DFT results

[DFT-PBEsol] WRhCu2 in P4/mmm: electronic density of states near the Fermi level (within about 0.2 eV) = 1.083 states/eV per atom, avg. Fermi velocity v_F = 3.038 10⁵ m/s, G_Hill = 50.66 GPa, Hill-averaged Young's modulus = 141.8 GPa, elastic stiffness constant C11 = 323.7 GPa, elastic stiffness constant C12 = 223.2 GPa
[DFT-PBEsol] TiMn2Ga in Fm-3m, (001) biaxial strain, ε_∥ = +2.4%, ε_⊥ = 0 (remark: doubtful): electronic density of states near the Fermi level (within about 0.2 eV) = 0.571 states/eV per atom, avg. Fermi velocity v_F = 1.820 10⁵ m/s, spin polarisation near the Fermi level = -80.55 %, maximum local spin moment = 1.838 μB, ΔE vs. the undeformed cell = 17.13 meV per atom, mean biaxial stress (tension positive) = 8.640 GPa
[DFT (r2SCAN)] CsCl-type YAl: electronic density of states near the Fermi level (within about 0.2 eV) = 0.332 states/eV per atom, avg. Fermi velocity v_F = 6.035 10⁵ m/s, direction-averaged ω_p = 3.755 eV, directionally averaged resistivity–mean free path product = 22.96 10⁻¹⁶ Ω m²
[DFT (LDA)] FeB-type HfSi, under an applied pressure of 7.5 GPa: electronic density of states near the Fermi level (within about 0.2 eV) = 0.224 states/eV per atom
[hybrid DFT (HSE06)] PtAu2 in I4/mmm: electronic density of states near the Fermi level (within about 0.2 eV) = 0.308 states/eV per atom, avg. Fermi velocity v_F = 11.23 10⁵ m/s
[vdW-DF3-opt2] SrScAs in P4/nmm: electronic density of states near the Fermi level (within about 0.2 eV) = 0.831 states/eV per atom
[DFT-PBEsol] TiMnCoSn in F-43m, +3% biaxial strain in the (001) plane, other dimensions held: electronic density of states near the Fermi level (within about 0.2 eV) = 0.344 states/eV per atom, avg. Fermi velocity v_F = 1.495 10⁵ m/s, ΔE vs. the undeformed cell = 32.33 meV per atom, mean biaxial stress (tension positive) = 11.90 GPa
[DFT-PBEsol] SnSi2 in Imma: electronic density of states near the Fermi level (within about 0.2 eV) = 0.143 states/eV per atom